Formula	Symmetry	Case	Method	Result
Ca2BeSi2O7	P-42_1m, no. 113	(110) surface plane, outermost layer SiO, subsurface 2 O, from the bulk band edges	HSE06	ionisation energy 8.3 eV
uranium arsenide	Pm-3m, no. 221	-	r2SCAN	magnetization 0.78 T; spin polarisation at the Fermi level 70 %
Ga2SbP	I-42d	C on P's site, in the growth that favours it most	r2SCAN with HSE06 band edges	defect formation energy at mid-gap 1.25 eV
MgTe0.889Se0.111	F-43m	random alloy	r2SCAN+rVV10	V/N 32 Å^3/atom